DFT results

r2SCAN+rVV10 run on bare β-Si3N4(0001), surface Si atom (bonded to 3 N; level with the adsorbate-free surface's top heavy atom) beside adsorbed atomic O, coverage 0.67 per nm² (remark: the surface is metastable, as it has a lower form; a bond of the surface opens) finished: minimum bond distance r_min(Si–N) = 1.59 Å, maximum Si–N bond length = 1.75 Å